Relaxed structures from a DFT study of cleavage through a sheet of interstitial O in the (100) plane of TiN (Fm-3m); 2.79 O per nm² or 1 per 4 primitive cells of the plane, neutral cell, cut between atomic planes 2.12 Å apart, with Ti and N outermost on both sides

They can include metastable forms, forms that only their symmetry keeps from distorting, and reference structures, such as a clean host or a free molecule. Many lattices were held, and may come from another functional. Learned potentials proposed many of the starting structures, and made any amorphous part.

A slab (24 N, 1 O and 24 Ti atoms), relaxed in r2SCAN with the first 16 atoms held:
49
Lattice="5.9841 0 0 0 5.9841 0 0 0 23.1" pbc="T T F"
Ti 0.001 0 10.481
Ti 2.993 0 10.481
N 1.497 1.496 10.481
N 4.489 1.496 10.481
Ti 0.001 2.992 10.481
Ti 2.993 2.992 10.481
N 1.497 4.488 10.481
N 4.489 4.488 10.481
N 0.001 0 12.597
N 2.993 0 12.597
Ti 1.497 1.496 12.597
Ti 4.489 1.496 12.597
N 0.001 2.992 12.597
N 2.993 2.992 12.597
Ti 1.497 4.488 12.597
Ti 4.489 4.488 12.597
N 1.497 1.496 6.216
N 4.489 1.496 6.198
N 1.497 4.488 6.198
N 4.489 4.488 6.211
Ti 0 2.993 6.366
Ti 2.994 2.993 6.366
Ti 0 5.983 6.366
Ti 2.994 5.983 6.366
N 0.001 0 8.358
N 2.993 0 8.358
Ti 1.497 1.496 8.385
Ti 4.489 1.496 8.365
N 0.001 2.991 8.358
N 2.993 2.991 8.358
Ti 1.497 4.488 8.365
Ti 4.489 4.488 8.381
Ti 0.04 0.039 14.7
Ti 2.954 0.039 14.7
N 1.497 1.496 14.707
N 4.489 1.496 14.731
Ti 0.04 2.952 14.7
Ti 2.954 2.952 14.7
N 1.497 4.488 14.731
N 4.489 4.488 14.753
Ti 4.489 1.496 16.713
Ti 1.497 4.488 16.713
Ti 4.489 4.488 16.708
N 3.011 3.01 16.832
N 5.967 3.01 16.832
N 3.011 5.966 16.832
N 5.967 5.966 16.832
Ti 1.497 1.496 17.344
O 1.497 1.496 18.972

A periodic cell of the crystal with a sheet of the guest (Ti24N24O), relaxed in r2SCAN:
{"group": "C2", "cell": {"a": 8.463, "b": 8.463, "c": 13.015, "beta": 90.0}, "sites": [["N", "4c", 0.1232, 0.8761, 0.7558], ["N", "4c", 0.1233, 0.1225, 0.2442], ["N", "4c", 0.1249, 0.3744, 0.7526], ["N", "4c", 0.1249, 0.6242, 0.2475], ["N", "4c", 0.125, 0.1244, 0.9175], ["N", "4c", 0.1251, 0.8743, 0.0825], ["N", "4c", 0.1252, 0.6246, 0.9195], ["N", "4c", 0.1253, 0.374, 0.0804], ["N", "4c", 0.1279, 0.1273, 0.585], ["N", "4c", 0.128, 0.8714, 0.4149], ["N", "4c", 0.1397, 0.6392, 0.6058], ["N", "4c", 0.1402, 0.3594, 0.3937], ["O", "2b", 0, 0.4982, 0.5], ["Ti", "4c", 0.124, 0.8751, 0.9203], ["Ti", "4c", 0.1241, 0.1233, 0.0798], ["Ti", "4c", 0.1245, 0.6238, 0.407], ["Ti", "4c", 0.1247, 0.8745, 0.2445], ["Ti", "4c", 0.1248, 0.1241, 0.7555], ["Ti", "4c", 0.125, 0.3743, 0.5936], ["Ti", "4c", 0.125, 0.8743, 0.5891], ["Ti", "4c", 0.1255, 0.1247, 0.4108], ["Ti", "4c", 0.1256, 0.3738, 0.9186], ["Ti", "4c", 0.1257, 0.625, 0.0814], ["Ti", "4c", 0.1264, 0.6259, 0.7575], ["Ti", "4c", 0.1267, 0.3729, 0.2424]]}
